Simulation summary

BH2 adsorbed on F-precovered Ir(211) with 14.6 F atoms per nm², slab cell with a surface area of 1.09 nm² by RPBE//rev-vdW-DF2 (remark: the same calculation in rev-vdW-DF2 missed its lab check on clean surfaces; the layer rearranges into a higher form than its reference, and a lower one may exist; an adsorbed state may be short-lived; the layer has a lower arrangement that the search missed) => adsorption energy difference from the bare surface (positive if weaker) 1.13 eV
C2H5_ad on the rhodium (111) facet already bearing Cp ligands at a surface density of 1.9 nm⁻², slab cell with a surface area of 1.57 nm² by rev-vdW-DF2 (remark: this method missed its lab check on clean surfaces; the clean surface's cell may differ in width) => adsorption energy difference from the bare surface (positive if weaker) 0.03 eV